Computed values

compound	symmetry	theory	atomic volume [Å3/atom]
RbAcMo2O8	I-4m2	DFT (r2SCAN)	18.4
Gd3AlN	Pm-3m	DFT (r2SCAN)	22.6
Ni3Al2Ge	Cmcm	DFT (r2SCAN)	11.8
KCaPO4	P3m1	r2SCAN+rVV10	13.7